| compound | system | theory | remark | result |
|---|---|---|---|---|
| product complex of the gas-phase silylation Co(Me-amd)2 + SiH4 → Co(Me-amd)(SiH3) + HMe-amd | quartet; HMe-amd: N,N'-dimethylacetamidine, Me-amd: N,N'-dimethylacetamidinate | ωB97X-D3(BJ) | - | entropy relative to the separated reactants at 298 K and 1 bar -122.1 J/(mol K); overall charge on the first reactant's atoms by Hirshfeld (stockholder) partitioning 0.18 e; fragment spin population of reactant 1 2.91 |
| reactant complex of the gas-phase insertion MoCp2Cl2 + SiF2 → Mo(SiClF2)Cp2Cl | singlet state | ωB97X-D3(BJ) | - | entropy relative to the separated reactants at 298 K and 1 bar -179.3 J/(mol K); overall charge on the first reactant's atoms by Hirshfeld (stockholder) partitioning 0.28 e |
| product complex of the gas-phase abstraction Ti(CH3)2Cp2 + O → Ti(CH2)(CH3)Cp2 + OH | triplet state | ωB97X-D3(BJ) | - | entropy relative to the separated reactants at 298 K and 1 bar -99.4 J/(mol K); overall charge on the first reactant's atoms by Hirshfeld (stockholder) partitioning 0.19 e; fragment spin population of reactant 1 1.01 |
| complex of SiBr2(CH3)2 with Al(CH3)2Br formed when SiBr3CH3 and Al(CH3)3 exchange ligands in the gas phase | singlet state | ωB97X-D3(BJ) | - | entropy relative to the separated reactants at 298 K and 1 bar -166.6 J/(mol K); bromine–aluminum interatomic distance for the additional bond joining the reactants 2.66 angstrom; Br-Al MBO (additional reactant–reactant bond) 0.36; overall charge on the first reactant's atoms by Hirshfeld (stockholder) partitioning 0.01 e |
| product complex of the gas-phase protolysis Ir(cod)Cp + HI → Ir(cod)I + CpH | singlet; cod: 1,5-cyclooctadiene | ωB97X-D3(BJ) | - | entropy relative to the separated reactants at 298 K and 1 bar -165.6 J/(mol K); overall charge on the first reactant's atoms by Hirshfeld (stockholder) partitioning 0.22 e |
| reactant complex (RC) for GaF3 + (CH3)3CNH2 → Ga((CH3)3CNH)F2 + HF (protolysis, gas phase) | singlet state | ωB97X-D3(BJ) | - | entropy relative to the separated reactants at 298 K and 1 bar -157.6 J/(mol K); overall charge on the first reactant's atoms by Hirshfeld (stockholder) partitioning -0.39 e |
| an intermediate of the gas-phase ligand exchange Rh(acac)(cod) + Al(CH3)2Cl → Rh(cod)Cl + Al(acac)(CH3)2 | singlet, with both the old and the new bonds; acac: acetylacetonate, cod: 1,5-cyclooctadiene | ωB97X-D3(BJ) | - | entropy relative to the separated reactants at 298 K and 1 bar -187.1 J/(mol K); overall charge on the first reactant's atoms by Hirshfeld (stockholder) partitioning 0.19 e |
| reactant complex of the gas-phase ligand exchange MoH2(EtCp)2 + AlH3 → MoH3(EtCp) + AlH2(EtCp) | singlet state | ωB97X-D3(BJ) | - | entropy relative to the separated reactants at 298 K and 1 bar -156.7 J/(mol K); molybdenum–aluminum interatomic distance for the additional bond joining the reactants 2.88 angstrom; Mo-Al MBO (additional reactant–reactant bond) 0.41; length of the shorter additional bond between the reactants (H-Al) 1.95 angstrom; Mayer BO (H-Al, shorter additional reactant–reactant bond) 0.19; H···Al separation in the longer of the additional bonds joining the reactants 2.11 angstrom |
| the product complex of the gas-phase protolysis Ru(acac)3 + HCl → Ru(acac)2Cl + Hacac | doublet; Hacac: acetylacetone (enol), acac: acetylacetonate | ωB97X-D3(BJ) | - | entropy relative to the separated reactants at 298 K and 1 bar -134.6 J/(mol K); overall charge on the first reactant's atoms by Hirshfeld (stockholder) partitioning 0.20 e; fragment spin population of reactant 1 0.94 |
| reactant complex of the gas-phase reaction Ru(cyclo[CHCHCHCHN])(EtCp) + C6H5OH → Ru(OC6H5)(cyclo[CHCHCHCHN]) + EtCpH | singlet; second reactant: a molecular model of a phenolic hydroxyl; surface modeled: an oxidised carbon mask, or a resist; EtCpH: 1-ethylcyclopentadiene | ωB97X-D3(BJ) | - | entropy relative to the separated reactants at 298 K and 1 bar -184.1 J/(mol K); overall charge on the first reactant's atoms by Hirshfeld (stockholder) partitioning 0.10 e |
| reactant complex of the gas-phase oxidative addition Rh(EtCp) + HBr → RhH(EtCp)Br | triplet state | ωB97X-D3(BJ) | - | entropy relative to the separated reactants at 298 K and 1 bar -125.0 J/(mol K); overall charge on the first reactant's atoms by Hirshfeld (stockholder) partitioning -0.15 e; fragment spin population of reactant 1 1.93 |
| product complex of the gas-phase oxygen transfer Ir(hfac)(CO)2 + N2O → IrO(hfac)(CO)2 + N2 | singlet; hfac: hexafluoroacetylacetonate | ωB97X-D3(BJ) | spin-contaminated | entropy relative to the separated reactants at 298 K and 1 bar -101.7 J/(mol K); overall charge on the first reactant's atoms by Hirshfeld (stockholder) partitioning 0.34 e; first-reactant net spin population, absolute value 0.54 |